1. wurtzite GaN (P63mc), interstitial Ag, charge +2, spin 1/2, about Cs symmetry, nucleus: Ga with 4 N at 1.90 to 2.01 Å and 1 Ag at 2.57 Å, 2.01 Å from the atom with the most spin, mean of 2 alike: PBEsol on HSE06 geometries ⁶⁹Ga nuclear quadrupole coupling eQV_zz/h -27.2 MHz, Voronoi spin population of the atom -0.001 electrons
2. monoclinic Ga2O3, Tc on Ga's site, charge +2, spin 1, on the Ga site with 6 O at a mean 2.00 Å, about C1 symmetry, nucleus: Ga with 4 O at 1.81 to 1.91 Å, 3.41 Å from the atom with the most spin: DD-PBE0 on HSE06 geometries ⁶⁹Ga nuclear quadrupole coupling eQV_zz/h 31.9 MHz, Voronoi spin population of the atom 0.005 electrons